Simulation summary

r2SCAN predicts that Sr2Pt4SnAs3 (P-4m2) has a volume per atom of 20.8 Å³/atom.
r2SCAN gives orthorhombic ZrCoIn (No. 51) an average QTAIM atomic volume of Zr of 15.2 Å3, an average QTAIM atomic volume of Co of 16.9 Å3 and an average QTAIM atomic volume of In of 21.6 Å3.
r²SCAN+U gives triclinic SrNpO2(SeO3)2 (No. 2) a Np 6d orbital occupancy per atom of 1.6, a mean energy of the filled neptunium 6d states measured from the valence band edge of -3.59 eV, a Np 5f orbital occupancy per atom of 3.7, a mean energy of the filled neptunium 5f states measured from the valence band edge of -1.64 eV, a Se 4p orbital occupancy per atom of 2.1 and a mean energy of the filled selenium 4p states measured from the valence band edge of -4.52 eV.
r2SCAN predicts that monoclinic Pd2InTe (No. 14) has an electronic density of states N(EF) with SO coupling of 0.28 per eV per atom.
r2SCAN predicts that monoclinic Ca4RhPt (No. 15) (remark: metallic, and in good metals electrons carry most of the heat) has a ratio of bulk to shear moduli (K/G) of 2.22, a longitudinal elastic wave velocity (vl) of 3.72 km s⁻¹, a shear-wave speed cs of 1.97 km s⁻¹, an average sound speed v_avg of 2.21 km s⁻¹, a Debye temperature of 219 K and a theoretical minimum κL of 0.48 W/m-K.
r²SCAN + spin-orbit coupling predicts that CsRb3Br4 (Cmmm) has a magnitude of the valence-band spin splitting of 0.00 meV, a valence-band spin-splitting constant of 0.00 eV Å, a spin-orbit-induced spin splitting in the conduction band of 0.00 meV and a coefficient α of the linear-in-k spin splitting in the conduction band of 0.00 eV Å.
r2SCAN gives orthorhombic PtAg8Au2 (No. 71) an absorption cross section per unit volume of a small sphere in water from 400 to 700 nm of 32 μm²/μm³ and an absorption cross section per unit volume of a small sphere in water from 700 to 1350 nm of 2.9 μm²/μm³.
r2SCAN gives Ti2PtZn (I4/mmm) an electronic density of states N(EF) with SO coupling of 0.69 per eV per atom and a cohesion energy calculated with SO coupling of 4.59 eV atom⁻¹.